Calculated properties

Task: estimate the PET-MAD-S 1.6 (machine-learned potential) result for tetragonal Ge3Si2C [I-4m2, no. 119] (biaxial ε_∥ = -0.5%, (001) plane).
Answer: energy relative to the unstrained cell 0.481 meV/atom and mean in-plane stress, positive in tension -0.859 GPa

Q: What does PET-OMat-S+D3(BJ) (machine-learned potential) give for HfSiO4 [I41/amd] (+3% biaxial strain in the (001) plane, other dimensions held)?
A: The energy relative to the unstrained cell is 26.91 meV/atom and the mean in-plane stress, positive in tension is 12.12 GPa.